Calculated properties

At the r2SCAN level, NbAlPb2O6 (Fm-3m, cubic) shows an atomic volume of 12.1 Å³ per atom. At the r2SCAN level, Co10Fe2NaCs2As36 (P-3, trigonal) shows an atomic volume of 17.0 Å³ per atom. At the HSE06 level, Sn3ZnO7 (P2/m, monoclinic) shows an atomic volume of 12.6 Å³ per atom. According to r²SCAN+D4, Pt5Te6 (R-3m, rhombohedral) has an atomic volume of 23.6 Å³ per atom. At the rev-vdW-DF2 level, GeAs2Te4 (P6_3mc, hexagonal) shows an atomic volume of 28.0 Å³ per atom. At the r2SCAN level, Sr7BeTa32O88 (C2) (no spin) shows an atomic volume of 13.1 Å³ per atom. According to r2SCAN, Ta7Cs4Se14 (P6_3/m, hexagonal) has an atomic volume of 28.5 Å³ per atom. According to r2SCAN, ThCr2Si2-type Co2PrP2 has an atomic volume of 15.4 Å³ per atom. According to r2SCAN, YTa3N6 (P21/m) has an atomic volume of 11.3 Å³ per atom. According to r²SCAN+rVV10, Cs2Ge2Se5 (P-43m, cubic) has an atomic volume of 40.2 Å³ per atom. According to PBEsol, MgIn2Te4 (I-4) has an atomic volume of 34.5 Å³ per atom. According to r2SCAN, Mg22Tb6Li (R3m, rhombohedral) has an atomic volume of 24.7 Å³ per atom.